Calculated properties

Calculations on the band of the torsion of OH bonded to Si (one mode per cell) at the reacting site before the step O-HfCl3* + MeNH2 → O-HfCl2(NHMe)* + HCl (earlier: HfCl4 binds at O-H and loses Cl as HCl) on α-cristobalite SiO2(101) surface with 4.9 single silanol groups per nm² (1.6 nm² cell) with rev-vdW-DF2 (remark: not checked against measurements) yield an IIR per cell (E ⊥ surface) of 2.9 km/mol.